First-principles data

Task: estimate the LAK result for CdHgSnGeAs₄ (I4̄, no. 82) (remark: doubtful: it includes the strain energy of another functional's geometry).
Answer: energy of mixing from Cd2SnGeAs4 and Hg2SnGeAs4 in the I-42m structure 1.050 meV/atom